PET-OMat-S (machine-learned potential) gives Lu2WMo (P4mm) a shear modulus (VRH average) of 32.82 GPa, a Young's modulus (Voigt–Reuss–Hill average) of 85.72 GPa, an elastic modulus C11 of 186.9 GPa, an elastic modulus C12 of 48.61 GPa, an elastic modulus C13 of 38.58 GPa and an elastic modulus C33 of 85.52 GPa. DFT (r2SCAN) gives Ba6Sr2MgCa3 (Imm2) a shear modulus (VRH average) of 6.34 GPa, a Young's modulus (Voigt–Reuss–Hill average) of 15.86 GPa, a highest phonon frequency at q = 0 for the cell used in the calculation of 122.1 cm^-1, an energy of mixing ΔE_mix (reference states: Ba2SrCa and Ba2MgCa, both in space group F-43m) of 19.47 meV per atom, a polycrystalline Poisson's ratio ν (Hill average) of 0.251 and a polycrystalline longitudinal sound velocity of 2.510 km/s. MACE-MPA-0 (machine-learned potential) predicts that InNiSn (No. 129) has a shear modulus (VRH average) of 23.95 GPa, a Young's modulus (Voigt–Reuss–Hill average) of 64.50 GPa, an elastic modulus C11 of 107.8 GPa, an elastic modulus C12 of 46.28 GPa, an elastic modulus C13 of 43.46 GPa and an elastic modulus C33 of 154.3 GPa. PET-OMAD-S (machine-learned potential) gives RuB (P-6m2) a shear modulus (VRH average) of 164.0 GPa, a Young's modulus (Voigt–Reuss–Hill average) of 416.7 GPa, an elastic modulus C11 of 498.6 GPa, an elastic modulus C12 of 168.8 GPa, an elastic modulus C13 of 197.4 GPa and an elastic modulus C33 of 617.9 GPa. DFT (PBEsol) predicts that Ti2TaAl3 (No. 65) has a shear modulus (VRH average) of 75.73 GPa, a Young's modulus (Voigt–Reuss–Hill average) of 191.4 GPa, a polycrystalline Poisson's ratio ν (Hill average) of 0.264, a polycrystalline longitudinal sound velocity of 6.157 km/s, a vt (polycrystal) of 3.489 km/s and a Debye temperature from elastic constants of 459.2 K. DFT (PBEsol) gives Li2TiF6 (P-31m) a shear modulus (VRH average) of 39.24 GPa, a Young's modulus (Voigt–Reuss–Hill average) of 97.04 GPa, an elastic modulus C11 of 104.0 GPa, an elastic modulus C12 of 30.48 GPa and an elastic modulus C13 of 40.00 GPa. MACE-MPA-0 (machine-learned potential) gives Mg2CdHgSSe3 (No. 38) a shear modulus (VRH average) of 15.68 GPa, a Young's modulus (Voigt–Reuss–Hill average) of 41.93 GPa, a highest phonon frequency at q = 0 for the cell used in the calculation of 297.1 cm^-1, an energy of mixing ΔE_mix (reference states: Cd3HgSSe3 and Mg3HgSSe3, both in space group Amm2) of 4.103 meV per atom, a polycrystalline Poisson's ratio ν (Hill average) of 0.337 and a polycrystalline longitudinal sound velocity of 3.686 km/s. DFT (PBEsol) gives TiV2O4 (Imma) a shear modulus (VRH average) of 38.61 GPa, a Young's modulus (Voigt–Reuss–Hill average) of 108.5 GPa, a max. atomic spin moment ms of 1.827 μ_B, a polycrystalline Poisson's ratio ν (Hill average) of 0.406, a polycrystalline longitudinal sound velocity of 7.079 km/s and a vt (polycrystal) of 2.821 km/s. MACE-MPA-0 (machine-learned potential) gives CuTiP2 (No. 129) a shear modulus (VRH average) of 63.48 GPa, a Young's modulus (Voigt–Reuss–Hill average) of 164.8 GPa, an elastic modulus C11 of 181.7 GPa, an elastic modulus C12 of 113.5 GPa, an elastic modulus C13 of 94.30 GPa and an elastic modulus C33 of 264.4 GPa. PET-OMat-S (machine-learned potential) gives ZnNiP (No. 129) a shear modulus (VRH average) of 48.07 GPa, a Young's modulus (Voigt–Reuss–Hill average) of 127.2 GPa, an elastic modulus C11 of 176.9 GPa, an elastic modulus C12 of 63.44 GPa, an elastic modulus C13 of 96.23 GPa and an elastic modulus C33 of 244.4 GPa. PET-OMAD-S (machine-learned potential) gives AuGaSiSe4 (No. 82) a shear modulus (VRH average) of 19.58 GPa, a Young's modulus (Voigt–Reuss–Hill average) of 50.37 GPa, an elastic modulus C11 of 55.12 GPa, an elastic modulus C12 of 23.21 GPa, an elastic modulus C13 of 34.82 GPa and an elastic modulus C33 of 63.54 GPa. SevenNet-l3i5 (machine-learned potential) predicts that TiNiAl4 (Amm2) has a shear modulus (VRH average) of 32.63 GPa, a Young's modulus (Voigt–Reuss–Hill average) of 89.74 GPa, a polycrystalline Poisson's ratio ν (Hill average) of 0.375, a polycrystalline longitudinal sound velocity of 6.376 km/s, a vt (polycrystal) of 2.852 km/s and a Debye temperature from elastic constants of 390.2 K. PET-OMat-S (machine-learned potential) gives Y2NiZn (No. 225) a shear modulus (VRH average) of 26.52 GPa, a Young's modulus (Voigt–Reuss–Hill average) of 70.92 GPa, an elastic modulus C11 of 111.1 GPa, an elastic modulus C12 of 53.48 GPa, an elastic modulus C44 of 25.10 GPa and a polycrystalline Poisson's ratio ν (Hill average) of 0.337. MACE-MPA-0 (machine-learned potential) predicts that TaIrPtNi (No. 47) has a shear modulus (VRH average) of 142.3 GPa, a Young's modulus (Voigt–Reuss–Hill average) of 368.1 GPa, a polycrystalline Poisson's ratio ν (Hill average) of 0.294, a polycrystalline longitudinal sound velocity of 5.211 km/s, a vt (polycrystal) of 2.817 km/s and a Debye temperature from elastic constants of 383.7 K. PET-OMAD-S (machine-learned potential) predicts that KCu3Se2 (No. 164) has a shear modulus (VRH average) of 8.95 GPa, a Young's modulus (Voigt–Reuss–Hill average) of 22.65 GPa, an elastic modulus C11 of 44.09 GPa, an elastic modulus C12 of 15.72 GPa, an elastic modulus C13 of 12.56 GPa and an elastic modulus C33 of 12.07 GPa. PET-OMat-S (machine-learned potential) predicts that Ag2SnSTe2 (No. 36) has a shear modulus (VRH average) of 11.60 GPa, a Young's modulus (Voigt–Reuss–Hill average) of 31.69 GPa, a highest phonon frequency at q = 0 for the cell used in the calculation of 263.3 cm^-1, a polycrystalline Poisson's ratio ν (Hill average) of 0.366, a polycrystalline longitudinal sound velocity of 3.141 km/s and a vt (polycrystal) of 1.444 km/s. PET-OMat-S (machine-learned potential) predicts that AgMg2BO4 (No. 121) has a shear modulus (VRH average) of 52.05 GPa, a Young's modulus (Voigt–Reuss–Hill average) of 138.0 GPa, an elastic modulus C11 of 216.6 GPa, an elastic modulus C12 of 103.9 GPa, an elastic modulus C13 of 109.9 GPa and an elastic modulus C33 of 140.4 GPa. PET-OMat-S (machine-learned potential) gives MgZr3Ir2NiAl2 (No. 38) a shear modulus (VRH average) of 48.64 GPa, a Young's modulus (Voigt–Reuss–Hill average) of 130.2 GPa, a polycrystalline Poisson's ratio ν (Hill average) of 0.338, a polycrystalline longitudinal sound velocity of 4.863 km/s, a vt (polycrystal) of 2.404 km/s and a Debye temperature from elastic constants of 309.9 K. SevenNet-l3i5 (machine-learned potential) gives SrMgGa2 (R3m) a shear modulus (VRH average) of 12.66 GPa, a Young's modulus (Voigt–Reuss–Hill average) of 32.63 GPa, an elastic modulus C11 of 54.13 GPa, an elastic modulus C12 of 31.69 GPa, an elastic modulus C13 of 15.21 GPa and an elastic modulus C33 of 25.48 GPa. PET-OMAD-S (machine-learned potential) predicts that CsCl-type MgTl has a shear modulus (VRH average) of 10.45 GPa, a Young's modulus (Voigt–Reuss–Hill average) of 28.74 GPa, an elastic modulus C11 of 52.99 GPa, an elastic modulus C12 of 30.88 GPa, an elastic modulus C44 of 10.07 GPa and a polycrystalline Poisson's ratio ν (Hill average) of 0.375. PET-OMat-S (machine-learned potential) predicts that HfAuCu4 (No. 216) has a shear modulus (VRH average) of 71.76 GPa, a Young's modulus (Voigt–Reuss–Hill average) of 184.7 GPa, an elastic modulus C11 of 232.5 GPa, an elastic modulus C12 of 100.6 GPa, an elastic modulus C44 of 75.92 GPa and a polycrystalline Poisson's ratio ν (Hill average) of 0.287. PET-OMat-S (machine-learned potential) gives Mn4Zn3GaSi4 (No. 38) a shear modulus (VRH average) of 59.22 GPa, a Young's modulus (Voigt–Reuss–Hill average) of 151.4 GPa, a polycrystalline Poisson's ratio ν (Hill average) of 0.278, a polycrystalline longitudinal sound velocity of 5.731 km/s, a vt (polycrystal) of 3.178 km/s and a Debye temperature from elastic constants of 436.1 K. r²SCAN+rVV10 gives MoGeO2 (No. 12) a shear modulus (VRH average) of 80.35 GPa, a Young's modulus (Voigt–Reuss–Hill average) of 206.4 GPa, a highest phonon frequency at q = 0 for the cell used in the calculation of 588.8 cm^-1, a polycrystalline Poisson's ratio ν (Hill average) of 0.284, a polycrystalline longitudinal sound velocity of 6.090 km/s and a vt (polycrystal) of 3.343 km/s. PET-OMAD-S (machine-learned potential) predicts that niobium monoboride (No. 62) has a shear modulus (VRH average) of 165.5 GPa, a Young's modulus (Voigt–Reuss–Hill average) of 399.7 GPa, a polycrystalline Poisson's ratio ν (Hill average) of 0.208, a polycrystalline longitudinal sound velocity of 7.654 km/s, a vt (polycrystal) of 4.649 km/s and a Debye temperature from elastic constants of 682.6 K. Experiment gives NbB (Cmcm) a Debye temperature of 566 K (calorimetric, traces of Nb3B2, low-temperature specific heat).